With RPBE//r2SCAN+rVV10, we obtain for the reaction O-SiMe3* + AlCl3 → O-AlCl2* + SiMe3Cl (inhibitor's displacement; following O-H* + SiMe3(NMe2) → O-SiMe3* + HNMe2; the grafted Si is bonded to one O of the surface) on alpha-cristobalite SiO2 (101) surface, single silanol coverage 4.9 /nm² (1.63 nm² surface cell) (remark: not checked against measurements) a ΔE_ads before reaction (negative if bound) of -0.61 eV and a reaction energy for the lowest-energy site found, between separated reactants and separated products of -0.74 eV.
Calculations on the reaction Ge2H6(g) → Ge2H5* + H* (dissociative adsorption) at two bonded surface atoms (bare Si and bare Si) on Si(110) with H termination away from the reaction site (1.25 nm² surface cell) with HSE06-D3(BJ)//r2SCAN+rVV10 with a ωB97M-V cluster correction (remark: not checked against measurements) yield a ΔE_ads before reaction (negative if bound) of -0.60 eV.